Simulation summary

At the r²SCAN level, MnGeO (P1) shows an electrons per atom (filled shells, O 2p) of 5.1 and a band centre from the Fermi level (filled shells, O 2p) of -5.61 eV.
At the r²SCAN level, Ni5CuZn2 (#55) shows a magnetic moment of 0.3 μB/atom.
According to r²SCAN+rVV10, Y5CoSb2 (Pnma) has an elastic constant (C11) of 109 GPa, an elastic constant (C12) of 47.8 GPa, an elastic constant (C13) of 32.7 GPa, an elastic constant (C22) of 110 GPa, an elastic constant (C23) of 50.9 GPa and an elastic constant (C33) of 99.2 GPa.
At the r²SCAN shifted to the HSE06 gap level, Rb2KIrH6 (Fm-3m) shows a refractive index at long wavelengths of 1.80, an electronic permittivity of 3.24, a refractive index at 589 nm of 1.84, a Abbe number of 30, an onset of direct absorption at 1 per μm of 5.41 eV and a calculated onset above band gap of 1.03 eV.
At the r²SCAN level, beta-V2N (#162) shows a permittivity at 633 nm (ε1) of 4.2 and a permittivity at 633 nm (ε2) of 31.
At the r²SCAN+rVV10 level, KTlTaBr6 (#163) shows a calculated least direct gap of 0.45 eV and a calculated band gap with spin-orbit coupling of 0.32 eV.
At the r²SCAN level, ScZr2Ga9 (#123) shows a states at the Fermi level of 0.29 per eV per atom.
At the r²SCAN level, Ca2P2O7 (#12) shows a bulk modulus of 99 GPa.
According to r²SCAN, CaCrCuAs2 (#119) has an electrons per atom (filled shells, Cr 3d) of 5.1, a band centre from the Fermi level (filled shells, Cr 3d) of -2.10 eV, an electrons per atom (filled shells, Cu 3d) of 9.7, a band centre from the Fermi level (filled shells, Cu 3d) of -3.20 eV, an electrons per atom (filled shells, As 4s) of 1.7 and a band centre from the Fermi level (filled shells, As 4s) of -11.38 eV.
At the r²SCAN+U level, CaFe2O2(PO4)2 (Fddd) shows a density of 3.80 g/cm³.
According to r²SCAN+rVV10, C12H14O2S (#4) has an electron mass (along b) of 1.1 m_e and an electron mass (along a) of 6.0 m_e.
At the r²SCAN level, Sc2ZrNbO (#123) shows a plasma frequency of 4.01 eV, a rms Fermi velocity of 4.24 ×10⁵ m/s, a resistivity times mean free path of 13.6 ×10⁻¹⁶ Ω m², a lowest plasma frequency of 3.48 eV, a highest plasma frequency of 4.26 eV and a resistivity times mean free path along best axis of 12.5 ×10⁻¹⁶ Ω m².